Task: estimate the r²SCAN result for RuWTaTi in #99.
Answer: ΔH_f -0.4 eV atom⁻¹